First-principles data

Task: estimate the HSE06 result for CoO$_{4}$PdZn(110) surface (Imma, #74) (terminated by CoPdO$_{4}$ over Zn, from the bulk band edges).
Answer: E$_{vac}$ − E$_{VBM}$ 6.82 eV

Task: estimate the HSE06 result for the (110) surface of Ag2AlAsSe4 (I-4) (ending in Se over AgAs, from the bulk band edges).
Answer: E$_{vac}$ − E$_{VBM}$ 5.57 eV

Task: estimate the r2SCAN result for the (100) surface of YOF (P21/c) (ending in F over Y, from the bulk band edges).
Answer: E$_{vac}$ − E$_{VBM}$ 7.23 eV

Q: What does HSE06 give for the (10-11) surface of KPrS2 (R-3m) (ending in half a plane of K over S, from the bulk band edges) (remark: 4f levels left out)?
A: The E$_{vac}$ − E$_{VBM}$ is 5.23 eV.

Q: What does r2SCAN give for the (001) surface of TiO(SO4) (C2/c) (ending in O over 3 O, from the bulk band edges)?
A: The E$_{vac}$ − E$_{VBM}$ is 9.65 eV.

Q: What does r2SCAN+rVV10 give for As$_{2}$K$_{3}$S$_{8}$Sm(110) surface (C2/c, #15) (terminated by a half-occupied layer of K over As, from the bulk band edges) (remark: 4f levels left out)?
A: The E$_{vac}$ − E$_{VBM}$ is 5.79 eV.

Q: What does r2SCAN give for HfPt$_{4}$Sb$_{4}$Ti$_{2}$(101) surface (I$\bar{4}$2m, #121) (terminated by Pt over Sb, from the bulk band edges)?
A: The E$_{vac}$ − E$_{VBM}$ is 4.79 eV.

Q: What does r2SCAN+rVV10 give for Gd$_{2}$(C$_{3}$H$_{2}$O$_{6}$)$_{3}$·6H$_{2}$O(0001) surface (R32, #155) (terminated by 3 H over 3 H, 3 O and Gd, from the bulk band edges)?
A: The E$_{vac}$ − E$_{VBM}$ is 6.31 eV.

Task: estimate the r2SCAN+rVV10 result for CdNaSb(001) surface (Pnma, #62) (terminated by Na over Sb, from the bulk band edges).
Answer: E$_{vac}$ − E$_{VBM}$ 3.41 eV

Task: estimate the r2SCAN result for wolframite InO$_{4}$Ta(010) surface (P2/c, #13) (terminated by 2 O over In, from the bulk band edges).
Answer: E$_{vac}$ − E$_{VBM}$ 7.25 eV

Task: estimate the HSE06 result for F$_{2}$FeS$_{6}$(001) surface (P$\bar{1}$, #2) (terminated by F over Fe, from the bulk band edges).
Answer: E$_{vac}$ − E$_{VBM}$ 6.38 eV

Q: What does r2SCAN give for BaIrO$_{6}$Sb(10$\bar{1}$0) surface (P312, #149) (terminated by a half-occupied layer of BaO$_{2}$ over Ir, from the bulk band edges)?
A: The E$_{vac}$ − E$_{VBM}$ is 4.59 eV.

Q: What does HSE06 give for Cr$_{2}$O$_{14}$P$_{4}$Sr($\bar{1}$12) surface (P$\bar{1}$, #2) (terminated by O over a half-occupied layer of O and O, from the bulk band edges)?
A: The E$_{vac}$ − E$_{VBM}$ is 9.11 eV.

Task: estimate the r2SCAN+rVV10 result for Mn$_{2}$PtS$_{6}$(20$\bar{1}$) surface (C2/m, #12) (terminated by 3 S over Mn$_{2}$Pt, from the bulk band edges).
Answer: E$_{vac}$ − E$_{VBM}$ 6.15 eV

Q: What does r2SCAN give for the (111) surface of LuWO4Cl (P-1) (ending in LuO over OCl, from the bulk band edges)?
A: The E$_{vac}$ − E$_{VBM}$ is 7.05 eV.

Task: estimate the r2SCAN+rVV10 result for ordered AgIn$_{0.5}$Ga$_{0.5}$Se$_{2}$(101) surface (I$\bar{4}$, #82) (terminated by Se over In, from the bulk band edges).
Answer: E$_{vac}$ − E$_{VBM}$ 5.68 eV

Task: estimate the HSE06 result for Al$_{2}$N$_{4}$Sr$_{3}$(101) surface (Pnna, #52) (terminated by Sr over Sr and N, from the bulk band edges).
Answer: E$_{vac}$ − E$_{VBM}$ 2.46 eV

Task: estimate the r2SCAN+U result for Ca$_{3}$Mn$_{2}$O$_{6}$(101) surface (I4/mmm, #139) (terminated by MnO over O, from the bulk band edges).
Answer: E$_{vac}$ − E$_{VBM}$ 4.23 eV

Task: estimate the r2SCAN result for O$_{2}$Si(110) surface (C222$_{1}$, #20) (terminated by O over Si, from the bulk band edges).
Answer: E$_{vac}$ − E$_{VBM}$ 9.40 eV
In experiments on O2Si (amorphous), the ionisation energy is 9.4 eV.

Q: What does HSE06 give for B$_{4}$BaBi$_{2}$O$_{10}$(010) surface (P2$_{1}$/c, #14) (terminated by a half-occupied layer of O over O, BaBO$_{2}$, B, BO, Bi, O, Bi, BO, 2 O, 2 O, BO, Bi, O, Bi, BO, B, BaBO$_{2}$, O and 4 O, from the bulk band edges)?
A: The E$_{vac}$ − E$_{VBM}$ is 7.05 eV.

Task: estimate the r2SCAN+U result for the (10-11) surface of NdFe3(BO3)4 (R32) (ending in O over O and Fe, from the bulk band edges) (remark: 4f levels left out).
Answer: E$_{vac}$ − E$_{VBM}$ 7.39 eV

Task: estimate the r2SCAN result for monoclinic O$_{3}$W(10$\bar{2}$) surface (P2$_{1}$/c, #14) (terminated by W over O, from the bulk band edges).
Answer: E$_{vac}$ − E$_{VBM}$ 8.65 eV

Task: estimate the r2SCAN result for the (110) surface of CoCr2Se4 (C2/m) (ending in Se over Cr, from the bulk band edges).
Answer: E$_{vac}$ − E$_{VBM}$ 5.51 eV

Task: estimate the r2SCAN result for Mg$_{2}$S$_{3}$Zn(010) surface (Cc, #9) (terminated by MgZnS$_{2}$ over Mg$_{2}$S$_{2}$, from the bulk band edges).
Answer: E$_{vac}$ − E$_{VBM}$ 6.65 eV